| Compound | System | Functional | Remark | NQCC C_Q for ¹⁷O [MHz] | Quadrupole asymmetry parameter η |
|---|---|---|---|---|---|
| amorphous ternary oxide containing gallium and zinc in a mole ratio of 5 to 1 | O atom (neighbours Ga at 1.89 Å (which has 4 O), Ga at 1.90 Å (4 O), Ga at 2.02 Å (5 O), Ga at 2.05 Å (5 O); 3.69 Å from the defect) at an O vacancy (charge +2; the missing O was bonded to 3 Ga; nearest metals Ga at 1.8 Å, Ga at 1.9 Å, Ga at 2.6 Å, Ga at 3.2 Å and Ga at 3.3 Å) | LAK on r²SCAN geometries | such values missed their lab check; a learned potential made the glass; includes a lasting rearrangement of the glass | -2.99 | 0.56 |
| amorphous multicomponent oxide with In, Ga and Zn cations in a mole ratio of 1:4:1 | O atom (of a hydroxyl; neighbours Ga at 1.93 Å (which has 5 O), Zn at 1.99 Å (3 O), In at 2.45 Å (5 O); H at 0.999 Å; 1.0 Å from the defect) at interstitial H (charge -1; as a hydroxyl; nearest metals Ga at 2.4 Å, Zn at 2.5 Å, Ga at 2.8 Å, In at 2.8 Å and Zn at 3.0 Å) | LAK on r²SCAN geometries | such values missed their lab check; a learned potential made the glass; metals trap two of the electrons, and in HSE06 such forms are almost never as stable as charge +1; the sign means little, as η is near 1 | -4.87 | 0.92 |